Calculated properties

pyrite-type OsTe$_{2}$ / DFT (r2SCAN) / ε′(633 nm): 24 / imaginary part of the dielectric function at 633 nm: 3.8